We ran r²SCAN, of the electrons alone, at long wavelengths on orthorhombic lutetium oxycarbonate (Lu2O2(CO3)) [Cmcm, orthorhombic] and found that its index of refraction (n) is 1.883 and its birefringence Δn is 0.117.